formula  system  theory  remark  low-frequency dielectric constant for E ⊥ c, clamped cell  ε33^S (static)
wurtzite AlN co-doped with Mg (4.17% of cation sites) and Ta (2.08% of cation sites)  fully relaxed, single Al45Mg2TaN48 SQS  r2SCAN  -  7.99  9.61
wurtzite Al0.67Sc0.33N with Gd on 4.17% of the cation sites  stress-free, one quasi-random Al30Sc16Gd2N48 cell  r2SCAN  -  9.86  13.58
wurtzite GaN co-doped with Mg (16.7% of cation sites) and Hf (16.7% of cation sites)  (0001) film, biaxial strain ε = +2%, one quasi-random cation arrangement in a Ga32Mg8Hf8N48 cell  r2SCAN  not checked against measurements  10.77  13.57
wurtzite GaN co-doped with Li (2.08% of cation sites) and Si (4.17% of cation sites)  fully relaxed, single Ga45Si2LiN48 SQS  HSE06  not checked against measurements  9.33  10.38
wurtzite-type ZnO containing Ge at 4.17% of cation sites and charge-balancing cation vacancies at 4.17% of cation sites  fully relaxed, single Zn44Ge2O48 SQS  PBEsol  not checked against measurements; the gap is narrow, which makes responses unsure  10.07  11.62
wurtzite Al0.75Sc0.25N with Ga on 16.7% of the cation sites  (0001) film at -1% biaxial strain, one quasi-random Al28Sc12Ga8N48 cell  r2SCAN  not checked against measurements  9.24  11.52
wurtzite AlN co-doped with Mg (16.7% of cation sites) and Si (16.7% of cation sites)  (0001) film, biaxial strain ε = 0%, one quasi-random cation arrangement in an Al32Mg8Si8N48 cell  r2SCAN+rVV10  not checked against measurements  8.08  9.37
GaN (wurtzite), Y content 8.33% of cation sites  (0001) film, biaxial strain ε = +1%, one quasi-random cation arrangement in a Ga44Y4N48 cell  r2SCAN+rVV10  not checked against measurements  10.41  11.82
wurtzite GaN co-doped with Mg (8.33% of cation sites) and Si (8.33% of cation sites)  fully relaxed, single Ga40Mg4Si4N48 SQS  r2SCAN+rVV10  not checked against measurements  9.58  10.59
wurtzite Al0.83Sc0.17N with Gd on 4.17% of the cation sites  stress-free, one quasi-random Al38Sc8Gd2N48 cell  r2SCAN+rVV10  -  9.04  11.27
Al0.83Sc0.17N (wurtzite), In content 2.08% of cation sites  fully relaxed, single Al39Sc8InN48 SQS  LDA  -  9.03  11.32
wurtzite AlN co-doped with Zn (16.7% of cation sites) and Zr (16.7% of cation sites)  (0001) film, biaxial strain ε = -2%, one quasi-random cation arrangement in an Al32Zn8Zr8N48 cell  r2SCAN+rVV10  not checked against measurements  9.95  12.93
GaN (wurtzite), B content 4.17% of cation sites  (0001) film, biaxial strain ε = +1%, one quasi-random cation arrangement in a Ga46B2N48 cell  PBEsol  not checked against measurements  10.55  11.37
wurtzite Al0.67Sc0.33N with Ca on 8.33% of the cation sites and Si on 8.33% of the cation sites  stress-free, one quasi-random Al24Sc16Si4Ca4N48 cell  r2SCAN  -  10.12  13.51
Al0.75Sc0.25N (wurtzite), Y content 12.5% of cation sites  fully relaxed, single Al30Sc12Y6N48 SQS  r2SCAN  -  10.05  14.22
wurtzite AlN with In on 12.5% of the cation sites and Gd on 12.5% of the cation sites  stress-free, one quasi-random Al36In6Gd6N48 cell  LDA  -  9.81  11.84